According to HSE06, LiNbFeSi (F-43m) has a computed Eg^dir of 1.90 eV and a computed SOC-corrected band gap of 1.06 eV.
At the r²SCAN level, Na2Pd3Pb2 (R-3m) shows a nearest-neighbour bond length d(Pd–Pb) of 2.74 Å, a first-neighbor distance r(Pd–Pd) of 2.97 Å and a nearest-neighbour bond length d(Na–Pd) of 3.05 Å.
According to r²SCAN, SrPt4Ga2 (P42/mnm) has an atomic volume of 17.7 Å³/atom.
According to r2SCAN+U, AgPuO3 (Pnma) has a magnetic moment per atom of 0.60 μ_B/atom.
According to r²SCAN, In2CrPuO8 (Cmmm) has a valence-band effective DOS at 300 K of 6.3e+19 per cm³, a VB1–VB2 splitting in the spin channel of the VBM of 0.60 eV and an energy distance to the opposite-spin VBM of 1.18 eV.
According to r²SCAN, LaPtGaAl2 (I4mm) has a hyperbolic bandwidth of 0.00 eV and a mean imaginary part of the interband dielectric function from 800 to 2500 nm of 37.
At the r²SCAN level, Na2Cr2As2H (I4/mmm) shows an atomic volume of 16.6 Å³/atom.
According to r²SCAN, Mg3Zn2As4 (C2/m) has a reflectivity for light of wavelength 450 nm of 41 %, a reflectivity for light of wavelength 550 nm of 37 %, a reflectivity for light of wavelength 633 nm of 34 % and a reflectivity for light of wavelength 650 nm of 34 %.
At the r2SCAN+rVV10 level, Cs3TeO4Cl (P-43m) shows an EFG tensor eigenvalue Vzz for O of 14.6 ×10²¹ V/m², an EFG asymmetry (O) of 0.00, an absolute value of eQV_zz/h at the oxygen nucleus of 9.06 MHz and a highest O NQR frequency of 2.72 MHz.
At the r²SCAN level, La3AgSn3 (C2/m) shows a shear modulus of 33.5 GPa, an elastic modulus of 84.9 GPa, a Poisson's ratio ν of 0.27, a volumetric mass density of 7.02 g/cm³, a hydrostatic bulk modulus of 60.3 GPa and a universal anisotropy of 0.39.
At the r²SCAN level, La4MgAg3 (Pmmm) shows a nearest-neighbour bond length d(La–Ag) of 3.23 Å and a nearest-neighbour bond length d(La–Mg) of 3.34 Å.
At the r2SCAN+rVV10 level, ScSiSe3 (R-3) shows an electron effective mass mn* (density of states) of 4.1 mₑ, an effective density of states in the conduction band at 300 K of 2.1e+20 per cm³, a gap to the next-higher conduction band of 0.57 eV, a hole eff. mass of 2.1 mₑ, a valence-band density-of-states effective mass of 5.1 mₑ and a valence-band effective DOS at 300 K of 2.9e+20 per cm³.
At the r²SCAN level, Hf4ZnIn2 (Cmmm) shows a wavelength of the dip in reflectivity of 650 nm and a minimum reflectance of the dip of 53 %.
At the r²SCAN level, Sc2Ni2Sn (P4/mbm) shows an average Bader charge of Sc of 1.52 e, an average Bader charge of Ni of -1.15 e and an average Bader charge of Sn of -0.73 e.
According to r²SCAN, Rh2AgZn3 (P4/mmm) has an optical absorption per unit volume of a small spherical particle in water between 400 and 700 nm of 20 μm²/μm³ and an optical absorption per unit volume of a small spherical particle in water between 700 and 1350 nm of 5.9 μm²/μm³.
According to HSE06, Rb6OsF12 (R-3) has a computed Eg^dir of 0.12 eV.